Simulation summary

* K₂ZrI₂Cl₄ (I4/mmm): r²SCAN+rVV10 Bader volume averaged over K sites 23.9 Å3, Bader volume averaged over Zr sites 12.2 Å3, Bader volume averaged over I sites 47.7 Å3, Bader volume averaged over Cl sites 33.8 Å3